DFT results

When the gas-phase dissociative ionization e⁻ + HfCpMe → HfCp⁺ + CH3 + 2 e⁻ is calculated with CCSD(T)//ωB97X-D3(BJ) (remark: not checked against measurements; a ground state's spin is unsure), the thermodynamic threshold (T = 0 K) is 9.11 eV. We ran ωB97M-V//ωB97X-D3(BJ) on the gas-phase dissociative ionization e⁻ + Zr(NMe2)2(OH)2 → Zr(NMe2)(OH)2⁺ + NMe2 + 2 e⁻ (remark: not checked against measurements) and found that its thermodynamic threshold (T = 0 K) is 9.51 eV. When the gas-phase ion-pair formation e⁻ + Se(SMe)2 → Se(SMe)⁺ + SMe⁻ + e⁻ is calculated with B2GP-PLYP-D3(BJ)//ωB97X-D3(BJ) (remark: not checked against measurements), the thermodynamic threshold (T = 0 K) is 8.80 eV. We ran B2GP-PLYP-D3(BJ)//ωB97X-D3(BJ) on the gas-phase ion-pair dissociation e⁻ + CH₃CHF₂ → CH₃CHF⁺ + F⁻ + e⁻ (parent molecule: 1,1-difluoroethane) (remark: not checked against measurements) and found that its thermodynamic threshold (T = 0 K) is 9.58 eV. When the gas-phase dissociative electron attachment e⁻ + RuCpH(CO) → RuCp(CO)⁻ + H is calculated with ωB97M-V//ωB97X-D3(BJ) (remark: not checked against measurements), the thermodynamic threshold (T = 0 K) is 1.89 eV. When the gas-phase dissociative electron attachment e⁻ + Ga(MeCp)Me → GaMe + MeCp⁻ is calculated with ωB97M-V//ωB97X-D3(BJ) (remark: not checked against measurements), the thermodynamic threshold (T = 0 K) is -0.49 eV. We ran r2SCAN-D4//ωB97X-D3(BJ) on the gas-phase dissociative electron attachment e⁻ + TiCl3(NEtMe) → TiCl3 + NEtMe⁻ (remark: not checked against measurements) and found that its thermodynamic threshold (T = 0 K) is 2.68 eV. We ran r2SCAN-D4//ωB97X-D3(BJ) on the electron-attachment-induced fragmentation of vapor-phase GaCl₂(NH₂) into GaCl(NH₂)⁻ and neutral Cl (remark: not checked against measurements) and found that its thermodynamic threshold (T = 0 K) is 2.11 eV. When the gas-phase dissociative ionization e⁻ + Ru(Me-amd)(CO) → Ru(Me-amd) + CO⁺ + 2 e⁻ (Me-amd: N,N'-dimethylacetamidinato) is calculated with r2SCAN-D4//ωB97X-D3(BJ) (remark: not checked against measurements; a ground state's spin is unsure), the thermodynamic threshold (T = 0 K) is 16.91 eV. When the gas-phase ion-pair formation e⁻ + phenol → Ph⁺ + OH⁻ + e⁻ is calculated with r2SCAN-D4//ωB97X-D3(BJ) (remark: not checked against measurements), the thermodynamic threshold (T = 0 K) is 11.16 eV. We ran ωB97M-V//ωB97X-D3(BJ) on the gas-phase dissociative ionization e⁻ + BMe(NMe2) → B(NMe2)⁺ + CH3 + 2 e⁻ (remark: not checked against measurements) and found that its thermodynamic threshold (T = 0 K) is 11.24 eV. When the gas-phase dissociative ionization e⁻ + Si(vinyl)3 → Si(vinyl)2 + C2H3⁺ + 2 e⁻ is calculated with B2GP-PLYP-D3(BJ)//ωB97X-D3(BJ) (remark: not checked against measurements), the thermodynamic threshold (T = 0 K) is 11.53 eV. We ran B2GP-PLYP-D3(BJ)//ωB97X-D3(BJ) on the gas-phase ion-pair formation e⁻ + BCl3(thf) → BCl3⁻ + THF⁺ + e⁻ (thf: tetrahydrofuran) (remark: not checked against measurements) and found that its thermodynamic threshold (T = 0 K) is 9.62 eV. We ran ωB97M-V//ωB97X-D3(BJ) on the gas-phase dissociative electron attachment e⁻ + HfCp(NH2) → HfCp + NH2⁻ (remark: not checked against measurements; spin-contaminated) and found that its thermodynamic threshold (T = 0 K) is 3.85 eV. When the gas-phase dissociative ionization e⁻ + BCl2(NH2) → BCl(NH2)⁺ + Cl + 2 e⁻ is calculated with CCSD(T)//ωB97X-D3(BJ) (remark: not checked against measurements), the thermodynamic threshold (T = 0 K) is 12.01 eV. We ran r2SCAN-D4//ωB97X-D3(BJ) on dissociative electron ionisation of an isolated InF₂Cl molecule into InFCl⁺, atomic fluorine and 2 outgoing electrons (remark: not checked against measurements) and found that its thermodynamic threshold (T = 0 K) is 12.98 eV. We ran PBE0-D3(BJ)//ωB97X-D3(BJ) on the gas-phase dissociative ionization e⁻ + Ru(CO)2(PMe3) → Ru(CO)(PMe3) + CO⁺ + 2 e⁻ (remark: not checked against measurements; a ground state's spin is unsure) and found that its thermodynamic threshold (T = 0 K) is 16.02 eV. We ran PBE0-D3(BJ)//ωB97X-D3(BJ) on the electron-attachment-induced fragmentation of vapor-phase ReF₄ into ReF₃⁻ and neutral F (remark: not checked against measurements) and found that its thermodynamic threshold (T = 0 K) is 2.84 eV. When the gas-phase dissociative electron attachment e⁻ + HfCl(OMe)2 → Hf(OMe)2 + Cl⁻ is calculated with B2GP-PLYP-D3(BJ)//ωB97X-D3(BJ) (remark: not checked against measurements), the thermodynamic threshold (T = 0 K) is 1.57 eV. When dissociative electron attachment to gas-phase WCl₅(NH₂) producing WCl₅⁻ and NH₂ is calculated with ωB97M-V//ωB97X-D3(BJ) (remark: not checked against measurements; far from the other functionals), the thermodynamic threshold (T = 0 K) is -1.48 eV. When the electron-attachment-induced cleavage of vapor-phase RuBr₂(CO) into neutral RuBr(CO) and the atomic bromine anion is calculated with B2GP-PLYP-D3(BJ)//ωB97X-D3(BJ) (remark: not checked against measurements; a ground state's spin is unsure), the thermodynamic threshold (T = 0 K) is -0.32 eV. We ran r2SCAN-D4//ωB97X-D3(BJ) on the electron-attachment-induced cleavage of vapor-phase AlClBr into neutral AlCl and the atomic bromine anion (remark: not checked against measurements) and found that its thermodynamic threshold (T = 0 K) is -0.63 eV. When the Rh(N₂)⁻ + CO⁺ ion-pair channel of gas-phase Rh(CO)(N₂) under electron impact is calculated with r2SCAN-D4//ωB97X-D3(BJ) (remark: not checked against measurements), the thermodynamic threshold (T = 0 K) is 15.01 eV. When the gas-phase dissociative ionization e⁻ + Al(SiMe3)Cl2 → Al(SiMe3)Cl + Cl⁺ + 2 e⁻ is calculated with B2GP-PLYP-D3(BJ)//ωB97X-D3(BJ) (remark: not checked against measurements), the thermodynamic threshold (T = 0 K) is 17.85 eV.